CsC2N5 (C2/c) / r2SCAN meta-GGA / elastic constant C44 4.3 GPa / elastic constant C55 6.5 GPa / elastic constant C66 3.2 GPa / elastic constant C15 3.2 GPa / elastic constant C25 0.0 GPa / elastic constant C35 1.7 GPa
Ba5SnTe6 (C2/m) / r²SCAN+rVV10 / elastic constant C44 28.8 GPa / elastic constant C55 28.8 GPa / elastic constant C66 19.9 GPa / elastic constant C15 -12.6 GPa / elastic constant C25 12.4 GPa / elastic constant C35 -0.1 GPa
CrRu5Ga4 (P4/mmm) / r2SCAN meta-GGA / elastic constant C11 344 GPa / elastic constant C12 170 GPa / elastic constant C13 169 GPa / elastic constant C33 342 GPa / elastic constant C44 131 GPa / elastic constant C66 133 GPa
La2IrAuZn4 (Amm2) / r2SCAN meta-GGA (remark: elastically unstable) / elastic constant C44 -2.9 GPa / elastic constant C55 23.1 GPa / elastic constant C66 54.0 GPa
NdZnAsO (P4/nmm) / r2SCAN meta-GGA / elastic constant C11 182 GPa / elastic constant C12 38.7 GPa / elastic constant C13 43.8 GPa / elastic constant C33 108 GPa / elastic constant C44 29.1 GPa / elastic constant C66 42.9 GPa
ordered Ba1.5Sr0.5Ni (C2/m) / r²SCAN+rVV10 / elastic constant C44 7.2 GPa / elastic constant C55 9.1 GPa / elastic constant C66 4.9 GPa / elastic constant C15 3.0 GPa / elastic constant C25 0.0 GPa / elastic constant C35 4.1 GPa
MnFe15 (Pm-3m) / r2SCAN meta-GGA / elastic constant C11 215 GPa / elastic constant C12 137 GPa / elastic constant C44 108 GPa
Ca2CoWO6 (R3) / r²SCAN+U / elastic constant C11 264 GPa / elastic constant C12 134 GPa / elastic constant C13 87.2 GPa / elastic constant C33 143 GPa / elastic constant C44 58.2 GPa / elastic constant C14 4.9 GPa
Sr4Pd3Pt (Pmm2) / r2SCAN meta-GGA / elastic constant C44 29.1 GPa / elastic constant C55 22.2 GPa / elastic constant C66 25.4 GPa
BaMnO3 (P6_3cm) / r²SCAN+U / elastic constant C11 154 GPa / elastic constant C12 57.9 GPa / elastic constant C13 12.9 GPa / elastic constant C33 200 GPa / elastic constant C44 13.4 GPa
SnS2 (I-42d) / r²SCAN+rVV10 / elastic constant C11 30.1 GPa / elastic constant C12 5.9 GPa / elastic constant C13 23.7 GPa / elastic constant C33 41.8 GPa / elastic constant C44 22.1 GPa / elastic constant C66 11.1 GPa
ScCl3·6H2O (P2_1/c) / r²SCAN+rVV10 / elastic constant C11 33.7 GPa / elastic constant C12 16.1 GPa / elastic constant C13 13.7 GPa / elastic constant C22 29.2 GPa / elastic constant C23 11.9 GPa / elastic constant C33 26.5 GPa
Mn2Fe3Al3 (Immm) / r2SCAN meta-GGA / elastic constant C44 151 GPa / elastic constant C55 86.7 GPa / elastic constant C66 103 GPa
CaSc2HfS6 (R3) / r2SCAN meta-GGA / elastic constant C15 4.2 GPa
Ba2PtCuAl4 (Amm2) / r2SCAN meta-GGA / elastic constant C11 107 GPa / elastic constant C12 35.1 GPa / elastic constant C13 31.8 GPa / elastic constant C22 127 GPa / elastic constant C23 30.2 GPa / elastic constant C33 77.9 GPa
YIrF6 (R-3) / r2SCAN meta-GGA / elastic constant C11 29.0 GPa / elastic constant C12 -2.7 GPa / elastic constant C13 18.8 GPa / elastic constant C33 54.1 GPa / elastic constant C44 31.7 GPa / elastic constant C14 -14.3 GPa
Sr2AuGa3Al4 (P-4m2) / r2SCAN meta-GGA / elastic constant C11 104 GPa / elastic constant C12 41.9 GPa / elastic constant C13 43.6 GPa / elastic constant C33 123 GPa / elastic constant C44 36.2 GPa / elastic constant C66 37.8 GPa
ZrTaNb6 (Amm2) / r2SCAN meta-GGA / elastic constant C11 202 GPa / elastic constant C12 141 GPa / elastic constant C13 156 GPa / elastic constant C22 218 GPa / elastic constant C23 119 GPa / elastic constant C33 206 GPa
C8H20N2O4 (P-1) / r²SCAN+rVV10 / elastic constant C11 31.3 GPa / elastic constant C12 14.1 GPa / elastic constant C13 10.4 GPa / elastic constant C22 21.3 GPa / elastic constant C23 8.7 GPa / elastic constant C33 18.9 GPa
In5Ga2Bi4 (P-1) / r²SCAN+rVV10 / elastic constant C11 52.6 GPa / elastic constant C12 23.3 GPa / elastic constant C13 33.5 GPa / elastic constant C22 40.1 GPa / elastic constant C23 27.1 GPa / elastic constant C33 68.5 GPa
CaSnO3 (P2_1/c) / r2SCAN meta-GGA / elastic constant C11 198 GPa / elastic constant C12 97.0 GPa / elastic constant C13 103 GPa / elastic constant C22 191 GPa / elastic constant C23 80.1 GPa / elastic constant C33 244 GPa
Zr2CS MAX phase / r2SCAN meta-GGA / elastic constant C11 308 GPa / elastic constant C12 95.4 GPa / elastic constant C13 105 GPa / elastic constant C33 331 GPa / elastic constant C44 139 GPa
CuGaTeS (Cc) / r2SCAN meta-GGA / elastic constant C44 46.2 GPa / elastic constant C55 46.4 GPa / elastic constant C66 22.0 GPa / elastic constant C15 -1.7 GPa / elastic constant C25 1.8 GPa / elastic constant C35 -0.4 GPa
HfCu2Si2 (I4/mmm) / r2SCAN meta-GGA / elastic constant C11 235 GPa / elastic constant C12 117 GPa / elastic constant C13 121 GPa / elastic constant C33 256 GPa / elastic constant C44 75.9 GPa / elastic constant C66 85.8 GPa
C6H20CuNiO16 (P-1) / r²SCAN+U+rVV10 / elastic constant C24 11.0 GPa / elastic constant C25 -2.3 GPa / elastic constant C26 -10.0 GPa / elastic constant C34 8.4 GPa / elastic constant C35 4.5 GPa / elastic constant C36 -5.7 GPa
VFe3Ni4 (I4/mmm) / r2SCAN meta-GGA / elastic constant C11 251 GPa / elastic constant C12 176 GPa / elastic constant C13 138 GPa / elastic constant C33 322 GPa / elastic constant C44 130 GPa / elastic constant C66 166 GPa
Y2PdPt3In2 (P3m1) / r2SCAN meta-GGA / elastic constant C11 187 GPa / elastic constant C12 120 GPa / elastic constant C13 92.0 GPa / elastic constant C33 170 GPa / elastic constant C44 42.2 GPa / elastic constant C14 -1.0 GPa
LaInGeSe4 (P2_1) / r²SCAN+rVV10 / elastic constant C46 0.2 GPa
La2CoRhGe4 (Amm2) / r2SCAN meta-GGA / elastic constant C44 54.6 GPa / elastic constant C55 57.8 GPa / elastic constant C66 37.5 GPa
YMgCu2Ga2 (P-3m1) / r2SCAN meta-GGA / elastic constant C11 182 GPa / elastic constant C12 68.2 GPa / elastic constant C13 47.1 GPa / elastic constant C33 128 GPa / elastic constant C44 48.3 GPa / elastic constant C14 9.1 GPa
Sc4CoAl3 (P4/mmm) / r2SCAN meta-GGA / elastic constant C11 130 GPa / elastic constant C12 59.3 GPa / elastic constant C13 74.8 GPa / elastic constant C33 94.5 GPa / elastic constant C44 88.2 GPa / elastic constant C66 91.6 GPa
Hf2PdGa (Amm2) / r2SCAN meta-GGA / elastic constant C44 41.5 GPa / elastic constant C55 76.9 GPa / elastic constant C66 107 GPa